Computed values

compound & space group & theory & result \\
\hline
BaMnSbF & P4/nmm, no. 129 & r2SCAN & density 5.60 g/cm³; energy above competing phases -51 meV/atom; cohesive energy 4.26 eV/atom \\
(As4S4)2(SCl2) & P1 & r2SCAN+D4 & density 3.08 g/cm³ \\
Ho2Cu3AgSi4 & P-4m2 & r2SCAN & density 7.64 g/cm³; states at Fermi level 0.19 per eV per atom \\
Mn$_3$Br$_8$ (manganese bromide) & C2/m, no. 12 & r2SCAN+U+rVV10 & density 4.44 g/cm³; energy above competing phases 69 meV/atom; states at Fermi level 0.39 per eV per atom \\
Ti-Ta-Os compound TiTaOs$_2$ & Cmmm, no. 65 & PBE & density 16.31 g/cm³; energy above competing phases -4 meV/atom; states at Fermi level 0.44 per eV per atom \\
Au$_2$MoO$_4$ (gold molybdenum oxide) & I4$_1$/amd, no. 141 & PBE & density 6.20 g/cm³; energy above competing phases 84 meV/atom; cohesive energy 4.60 eV/atom \\
YCo$_2$B$_2$ (yttrium cobalt boride) & I4/mmm, no. 139 & r2SCAN & density 6.45 g/cm³; cohesive energy 5.72 eV/atom; states at Fermi level 0.298 per eV per atom \\
KNbS2 & P63/mmc & r2SCAN & density 4.04 g/cm³; energy above competing phases -5 meV/atom; cohesive energy 4.69 eV/atom \\